{"compound": "Mg2Y3", "space_group": "P4/mmm, tetragonal", "system": "under an applied pressure of 4.5 GPa", "method": "DFT-HSE06", "DOS near E_F (about ±0.2 eV) [states/eV per atom]": 0.802}
{"compound": "Ba3SrAu2O", "space_group": "P1, triclinic", "method": "DFT-PBEsol", "DOS near E_F (about ±0.4 eV) [states/eV per atom]": 0.697}
{"compound": "Tl2LiMnH6", "space_group": "P-3m1, trigonal", "system": "under an applied pressure of 4 GPa", "method": "DFT-PBEsol", "remark": "doubtful", "cell parameter a [Å]": 4.885, "cell length c [Å]": 4.886}
{"compound": "GaSCl", "space_group": "R3m, rhombohedral", "method": "rev-vdW-DF2", "cell volume per atom [Å³/atom]": 23.4}